DFT results

Calculations on a platinum–germanium defect pair (Pt(Si)–Ge(Si)) in elemental silicon (Si) (net spin 1 μB at charge +1 and 0 μB at charge 0) with r2SCAN meta-GGA (remark: the spin is unsure; the pair isn't bound at some charges; other motions may carry the capture; the carrier changes its orbital on the way; such barriers missed their lab check, and real ones can be far lower) yield an activation barrier for capture of an electron at charge +1, Marcus model of 0.30 eV.

With DD-r²SCAN, we obtain for a hydrogen–scandium defect pair (H(i)–Sc(Hf)) in ordered Hf0.5Zr0.5O2 (space group Pc) (net spin 1 μB at charge -1 and 0 μB at charge -2) (remark: one charge is never the lowest (negative U); a lower electronic state was found; such barriers missed their lab check, and real ones can be far lower) an activation barrier for capture of an electron at charge -1, Marcus model of 0.00 eV.

Calculations on a vacancy–fluorine defect pair (V(C)–F(C)) in 4H-carborundum (on the quasi-cubic site of C and the quasi-cubic site of C, net spin 0 μB at charge +1 and 1 μB at charge 0, in a metastable form at charge +1) with DD-r²SCAN (remark: other motions may carry the capture; the carrier moves to other atoms on the way, and a lower barrier may exist; one vibration describes it poorly; such barriers missed their lab check, and real ones can be far lower) yield an activation barrier for capture of an electron at charge +1, Marcus model of 0.20 eV.

With r2SCAN meta-GGA, we obtain for substitutional chromium on the aluminum site (Cr(Al)) in aluminium nitride (AlN) (net spin 2 μB at charge +1 and 3 μB at charge 0) (remark: such barriers missed their lab check, and real ones can be far lower) an activation barrier for capture of an electron at charge +1, Marcus model of 1.07 eV, a classical barrier to hole trapping by the defect in charge state 0, from configuration-coordinate curves of 0.78 eV and a Marcus-theory energy barrier to hole capture, initial charge 0 of 0.64 eV.

Calculations on N on O's site next to interstitial H in beta-Ga2O3 (space group C2/m) (on the O site with 3 Ga neighbours at a mean 1.87 Å, net spin 0 μB at charge +2 and 1 μB at charge +1, in a metastable form at charge +1) with HISS (remark: a lower electronic state was found; one charge is never the lowest (negative U); the pair isn't bound at some charges; the host also self-traps holes; from an extrapolated curve; such barriers missed their lab check, and real ones can be far lower) yield a Marcus-theory energy barrier to hole capture, initial charge +1 of 0.23 eV.